the gas-phase insertion NbCl5 + SiF2 → Nb(SiClF2)Cl4 by ωB97X-D3(BJ) → Nb···Cl distance for the cleaved bond in the product 3.47 angstrom, Nb–Cl Mayer bond order in the product (broken bond) 0.10, new Nb–Si bond length in the product 2.57 angstrom, Nb-Si Mayer BO (bond formed, product) 0.93, new Si–Cl bond length in the product 2.04 angstrom, Si-Cl Mayer BO (bond formed, product) 1.18
amorphous InGaZnO$_4$ with a low mass density of 5.53 g cm⁻³, O atom (bonded to 2 Ga and 2 Zn at 1.86 to 2.29 Å), quenched, defect-free, sample ID 3 by HSE06 on r²SCAN geometries (remark: such values missed their lab check; a learned potential made the glass) → ¹⁷O quadrupole coupling C_Q (eQV_zz/h) -2.40 MHz
gaseous Ge(NMe2)2 by PBE0-D3(BJ) → total dipole moment 1.11 D, HOMO level -5.83 eV, calculated HOMO–LUMO gap 4.82 eV, zero point energy 431.3 kJ/mol, S°(298 K) 408 J/(mol K), harmonic wavenumber of the strongest infrared band 2980 1/cm
Co (space group #194), freestanding (10-10) thin film (t = 0.64 nm), slab of 6 atomic layers cleaved to leave Co 0.71 Å above the underlying plane on each face by RPBE on rescaled PBEsol geometries (remark: not checked against measurements) → energy per atom relative to the bulk crystal at 0 K 0.427 eV per atom, excess energy normalized by the nominal surface area at 0 K 2.01 J m⁻²